First-principles data

1. BaRhZn2 in R-3m: HSE06 E_f -0.39 eV/atom
2. GeSi13 in R3m: PBEsol E_f 0.00 eV/atom
3. Cu2Sb in Fm-3m: r2SCAN E_f 0.14 eV/atom; vs experiment: Cu2Sb (P4/nmm): formation enthalpy -2.74 kcal/mol (298 K)
4. ZnPdNiIn in F-43m: BLYP E_f -0.22 eV/atom